Simulation summary

Compound; Symmetry; Method; Calculated VBM–CBM gap [eV]
zinc-blende SnC; F-43m; WC; 1.06